The Sn_Hf–V_O pair in monoclinic hafnium oxide (O site with 3 Hf ligands, mean bond length 2.08 Å, net spin moment 0 μB when the charge is +2 and 1 μB when it is +1, metastable geometry at charge +2) was studied in r2SCAN (remark: one charge is never the lowest (negative U); such barriers missed their lab check, and real ones can be far lower), where its classical barrier to electron trapping by the defect in charge state +2, from configuration-coordinate curves equals 0.19 eV and its Marcus barrier for conduction-band electron capture by the +2 charge state equals 0.14 eV. The Tiᵢ defect in β-silicon nitride (overall spin moment 2 μB when the defect charge is 0, 1 μB when it is -1, metastable arrangement when it is 0) was studied in DD-r2SCAN (remark: one charge is never the lowest (negative U); such barriers missed their lab check, and real ones can be far lower), where its classical barrier to electron trapping by the defect in charge state 0, from configuration-coordinate curves equals 1.90 eV and its Marcus barrier for conduction-band electron capture by the 0 charge state equals 0.67 eV. Within DD-r2SCAN, In on Ga's site next to a vacancy of N in wurtzite GaN [P63mc] (net spin 0 μB at charge +3 and 1 μB at charge +2) (remark: from an extrapolated curve; such barriers missed their lab check, and real ones can be far lower) is found to have a classical barrier to electron trapping by the defect in charge state +3, from configuration-coordinate curves of 1.65 eV. Within HISS, Mg on Si's site next to a vacancy of C in 4H-SiC [P63mc] (on the hexagonal site of C and the quasi-cubic site of Si, net spin 0 μB at charge 0 and 1 μB at charge -1) (remark: from an extrapolated curve; such barriers missed their lab check, and real ones can be far lower) is found to have a classical barrier to electron trapping by the defect in charge state 0, from configuration-coordinate curves of 0.23 eV. Within HSE06, the B_Si–V_O pair in low quartz (silica) (overall spin moment 0 μB when the defect charge is +1, 1 μB when it is 0, metastable arrangement when it is +1) (remark: the carrier changes its orbital on the way; such barriers missed their lab check, and real ones can be far lower) is found to have a hole capture barrier Eb (classical, CCD, initial charge state q = 0) of 0.41 eV and a nonradiative hole capture barrier in the Marcus approximation, charge state 0 before capture of 0.13 eV. The Ag_Ga defect in monoclinic IGZO [P2/m] (ordered-cation model, N↑ − N↓ equivalent to 1 μB at q = -1 and 0 μB at q = -2) was studied in DD-r2SCAN (remark: such barriers missed their lab check, and real ones can be far lower), where its classical barrier to electron trapping by the defect in charge state -1, from configuration-coordinate curves equals 0.03 eV, its Marcus barrier for conduction-band electron capture by the -1 charge state equals 0.03 eV, its hole capture barrier Eb (classical, CCD, initial charge state q = -2) equals 1.06 eV and its nonradiative hole capture barrier in the Marcus approximation, charge state -2 before capture equals 0.79 eV. The V_Zr defect in monoclinic HZO [Pc] (net magnetization 0 μB (q = 0), 1 μB (q = -1)) was studied in HISS (remark: the same atoms are lower as another defect; a lower electronic state was found; one vibration describes it poorly; the host also self-traps holes; such barriers missed their lab check, and real ones can be far lower), where its hole capture barrier Eb (classical, CCD, initial charge state q = -1) equals 0.44 eV. Within HISS, Hg on Zr's site in monoclinic ZrO2 [P21/c] (net spin 0 μB at charge 0 and 1 μB at charge -1, in a metastable form at charge -1) (remark: one charge is never the lowest (negative U); the host also self-traps holes; such barriers missed their lab check, and real ones can be far lower) is found to have a hole capture barrier Eb (classical, CCD, initial charge state q = -1) of 2.05 eV and a nonradiative hole capture barrier in the Marcus approximation, charge state -1 before capture of 1.80 eV. Vanadium at an interstitial site in silicon-I (net magnetization 3 μB (q = +2), 4 μB (q = +1)) was studied in DD-r2SCAN (remark: this level is far from its measurements; such barriers missed their lab check, and real ones can be far lower), where its hole capture barrier Eb (classical, CCD, initial charge state q = +1) equals 1.78 eV and its nonradiative hole capture barrier in the Marcus approximation, charge state +1 before capture equals 2.02 eV. The Sn_Al defect in wurtzite aluminum nitride [P6₃mc] (net magnetization 1 μB (q = 0), 0 μB (q = -1)) was studied in HISS (remark: one charge is never the lowest (negative U); one vibration describes it poorly; such barriers missed their lab check, and real ones can be far lower), where its classical barrier to electron trapping by the defect in charge state 0, from configuration-coordinate curves equals 0.01 eV, its Marcus barrier for conduction-band electron capture by the 0 charge state equals 0.01 eV and its nonradiative hole capture barrier in the Marcus approximation, charge state -1 before capture equals 1.93 eV. Within HSE06, the C_O defect in monoclinic gallium oxide (O site with 4 Ga ligands, mean bond length 2.01 Å, net spin moment 1 μB when the charge is -1 and 0 μB when it is -2, metastable geometry at charge -1) (remark: such barriers missed their lab check, and real ones can be far lower) is found to have a classical barrier to electron trapping by the defect in charge state -1, from configuration-coordinate curves of 0.01 eV and a Marcus barrier for conduction-band electron capture by the -1 charge state of 0.01 eV. The V_Hf defect in zircon-type hafnium silicate (overall spin moment 2 μB when the defect charge is +2, 1 μB when it is +1, metastable arrangement when it is +1) was studied in HSE06 (remark: from an extrapolated curve; such barriers missed their lab check, and real ones can be far lower), where its hole capture barrier Eb (classical, CCD, initial charge state q = +1) equals 0.06 eV and its nonradiative hole capture barrier in the Marcus approximation, charge state +1 before capture equals 0.05 eV. A vacancy of Si in Si2N2O [Cmc21] (net spin 1 μB at charge -1 and 0 μB at charge -2, in a metastable form at charge -2) was studied in DD-r2SCAN (remark: one charge is never the lowest (negative U); from an extrapolated curve; such barriers missed their lab check, and real ones can be far lower), where its hole capture barrier Eb (classical, CCD, initial charge state q = -2) equals 1.25 eV. Within HISS, the S_Ge defect in germanium-I (net magnetization 1 μB (q = +1), 0 μB (q = 0)) (remark: it has rearranged away from the named sites; one vibration describes it poorly; such barriers missed their lab check, and real ones can be far lower) is found to have a hole capture barrier Eb (classical, CCD, initial charge state q = 0) of 0.00 eV.